mBEEF gives Ti3CrN4 (titanium chromium nitride) [R-3m] a DOS within ~0.4 eV of E_F of 0.338 states/eV per atom, a spin polarization P close to the Fermi level of -18.21 % and a highest spin magnetic moment among all atomic sites of 2.536 Bohr magnetons.